Simulation summary

| formula | case | method | remark | shortest bond length Mo-Mo [Å] | longest bond length Mo-Mo [Å] | shortest bond length Mo-Cl (to the adsorbate) [Å] | longest bond length Mo-Cl (to the adsorbate) [Å] |
|---|---|---|---|---|---|---|---|
| Mo(110) (clean surface) | surface Mo atom (bonded to 10 Mo, and to 2 Cl of the adsorbate; 0.1 Å above the adsorbate-free surface's top heavy atom) beside reacted WCl6 (split into Cl2W (on Mo) and 4 × Cl (on Mo)), coverage = 0.89/nm2 | r2SCAN+rVV10 | other products may be lower | 2.63 | 3.18 | 2.60 | 2.61 |